{"formula": "Tl2CaO4", "sg": "Cmcm, orthorhombic", "case": "ion: Ca, by: vacancy", "xc": "the learned potential PET-MAD (on structures that it relaxed and DFT didn't)", "activation energy for Ca vacancy hopping (machine-learned force field) [eV]": 1.51}
{"formula": "Ba2Ca2SnSbF", "sg": "Cmcm, orthorhombic", "case": "ion: Ca, by: vacancy, directions: 1", "xc": "a learned potential (on structures that it relaxed and DFT didn't)", "activation energy for Ca vacancy hopping (machine-learned force field) [eV]": 0.40}